DFT results

* film of SiO$_{2}$ on (110) Si$_{0.75}$Ge$_{0.25}$ fully strained to Si, Si dangling bond (backed by three O) with added OH (charge 0; 4.5 Å into the amorphous SiO2 from the interface; nearest its centre are O at 0.5 Å, H at 1.0 Å and Si at 1.3 Å) in a stack: PBEsol on HSE06 geometries (remark: atoms' shifts narrowly missed their lab check; one small model of the interface) initial-state Si 2p binding-energy shift caused by the defect (one atom 3.4 Å from the defect's centre, the lower in value of 2 sorts there) -0.11 eV, initial-state Si 2p binding-energy shift caused by the defect (one atom 3.4 Å from the defect's centre, the higher in value of 2 sorts there) -0.01 eV, initial-state O 1s binding-energy shift caused by the defect (one atom 3.4 Å from the defect's centre) 0.10 eV, initial-state O 1s binding-energy shift caused by the defect (one atom 3.5 Å from the defect's centre) 0.03 eV, initial-state O 1s binding-energy shift caused by the defect (one atom 3.6 Å from the defect's centre) -0.09 eV, initial-state Si 2p binding-energy shift caused by the defect (one atom 3.7 Å from the defect's centre) 0.17 eV
* SiO$_{2}$ film on the Si(110) substrate, Si vacancy (charge -1; spin moment 1 μB; 2.9 Å into the Si from the interface; nearest its centre are Si at 1.8 Å, Si at 2.1 Å and Si at 2.2 Å) in a stack: PBEsol on HSE06 geometries (remark: atoms' shifts narrowly missed their lab check; one small model of the interface) initial-state Si 2p binding-energy shift caused by the defect (one atom 3.9 Å from the defect's centre, the highest in value of 3 sorts there) -0.09 eV, initial-state Si 2p binding-energy shift caused by the defect (one atom 4.0 Å from the defect's centre) -0.34 eV
* SiO$_{2}$/4H-SiC (polar faces), Si vacancy with added 2 H (charge -1; spin moment 1 μB; 3.4 Å into the 4H-SiC from the interface at the Si face (0001) of 4H-SiC; nearest its centre are H at 0.8 Å, H at 0.8 Å and C at 1.9 Å) in a stack: PBEsol on HSE06 geometries (remark: atoms' shifts narrowly missed their lab check; one small model of the interface) initial-state Si 2p binding-energy shift caused by the defect (one atom 3.0 Å from the defect's centre) -0.80 eV, initial-state Si 2p binding-energy shift caused by the defect (mean over 3 atoms 3.1 Å from the defect's centre) -0.48 eV, initial-state Si 2p binding-energy shift caused by the defect (mean over 2 atoms 3.3 Å from the defect's centre, the lower in value of 2 sorts there) -0.85 eV, initial-state Si 2p binding-energy shift caused by the defect (mean over 2 atoms 3.3 Å from the defect's centre, the higher in value of 2 sorts there) -0.53 eV, initial-state C 1s binding-energy shift caused by the defect (mean over 2 atoms 3.7 Å from the defect's centre) -0.42 eV
* TiN(001)/a-SiO$_{2}$/TiN(001) stack with 1.7 extra O atoms per nm², O vacancy (1.9 Å into the amorphous SiO2 from the electrode's outer plane; nearest its centre are Si at 1.2 Å, Ti at 1.9 Å and O at 2.4 Å) in a stack: PBEsol on r2SCAN geometries (remark: atoms' shifts narrowly missed their lab check; one small model of the interface) initial-state Si 2p binding-energy shift caused by the defect (one atom 3.7 Å from the defect's centre) -0.07 eV, initial-state Ti 2p binding-energy shift caused by the defect (one atom 3.8 Å from the defect's centre) 0.02 eV, initial-state Si 2p binding-energy shift caused by the defect (one atom 3.8 Å from the defect's centre) -0.15 eV
* HfO$_{2}$/SiO$_{2}$ on strained Si$_{0.75}$Ge$_{0.25}$(001) lattice-matched in plane to Si, Si dangling bond (backed by one Ge, one O and one Si) with added O (charge +1; 0.2 Å into the Si0.75Ge0.25 from the Si0.75Ge0.25/SiO2 interface at the channel's upper face; nearest its centre are O at 0.8 Å, Si at 0.8 Å and O at 2.0 Å) in a stack: PBEsol on HSE06 geometries (remark: atoms' shifts narrowly missed their lab check; one small model of the interface; the alloy is an ordered stand-in; the defect has rebonded away from its first site) initial-state Si 2p binding-energy shift caused by the defect (one atom 3.2 Å from the defect's centre) 0.89 eV, initial-state Si 2p binding-energy shift caused by the defect (one atom 3.6 Å from the defect's centre, the lower in value of 2 sorts there) 0.22 eV, initial-state Si 2p binding-energy shift caused by the defect (one atom 3.6 Å from the defect's centre, the higher in value of 2 sorts there) 0.95 eV, initial-state O 1s binding-energy shift caused by the defect (one atom 3.7 Å from the defect's centre) 0.15 eV, initial-state Si 2p binding-energy shift caused by the defect (one atom 3.7 Å from the defect's centre) 0.07 eV, initial-state O 1s binding-energy shift caused by the defect (one atom 3.9 Å from the defect's centre) 0.50 eV